compound; symmetry; system; method; density [g/cm³]; mean distance to the nearest neighbour [Å]; mean distance from the Te site to its 2 nearest neighbours [Å]
Ta2O4Te; C2/m, monoclinic; at 6 GPa; PBEsol; 8.089; 2.022; 2.940